DFT results

| compound | case | functional | remark | reaction energy (from the separated reactants to the adsorbed products) [eV] | reaction energy (from the separated reactants to the separated products) [eV] |
|---|---|---|---|---|---|
| amorphous SiO2 with 4.1 OH per 100 Å² of surface | reaction O-H* + HfCp(NMe2)3 → O-Hf(C5H5)(NMe2)2* + HNMe2 (HfCp(NMe2)3 = (cyclopentadienyl)tris(dimethylamido)hafnium) at a full inhibitor layer of bis(dimethylamino)dimethylsilane (bound by SiMe2(NMe2)2 + H* → SiC4H12N* + C2H7N; 2.1 per nm²), 1.45 nm² cell | ωB97M-V//r²SCAN+rVV10 | not checked against measurements; includes a rearrangement of the surface; one patch of a glass that a learned potential made; the slab has a lower form | -1.39 | -0.82 |